First-principles data

Pm-3m RuAl(100) on P41212 TeO2(101) by r2SCAN+rVV10 (remark: this method failed a lab check: work of separation) => interfacial work of separation 2.30 J m-2
Na2PtO2(001) [Immm]/InSb(110) [F-43m] by r2SCAN+rVV10 => interfacial work of separation 0.516 J m-2, shortest nearest-neighbor distance across the interface 2.36 Å, interface dipole Δ -2.04 eV
Tm contact on AlGaSb2(110) by r2SCAN with HSE06 band edges (remark: this method failed a lab check: a barrier's change between two contacts on one III–V crystal; this method failed a lab check: a barrier's change between two nitrides or other such compounds on Si or Ge; 4f levels left out) => n-type Schottky barrier 0.190 eV, p-type Schottky barrier 0.657 eV
Ge4As2Te7(0001) [R-3m]/BaSnO3(100) [Pm-3m] heterojunction by r2SCAN+rVV10 with HSE06 band edges => band offset VBM(film) − VBM(substrate) 1.82 eV
LaOCl/GeI2 heterobilayer by r2SCAN+rVV10 with HSE06 band edges => band offset CBM(top layer) − CBM(bottom layer) 1.43 eV
Ba0.5Sr0.5ZrO3/SrZrO3 on Ba0.5Sr0.5HfO3(001) by a dielectric-dependent hybrid with spin–orbit coupling => band offset VBM(first layer) − VBM(second layer) 0.0854 eV, calculated bandgap of the first layer 5.49 eV, calculated bandgap of the second layer 5.91 eV
CuAl(001) [C2/m]/RbLaO2(0001) [R-3m] by r2SCAN+rVV10 => shortest nearest-neighbor distance across the interface 3.23 Å, interface dipole Δ 2.67 eV
BiScO3 (C2/c) by a fit to the RPA's screening (on r2SCAN's bands) => inverse range of the dielectric screening 1.37 Å⁻¹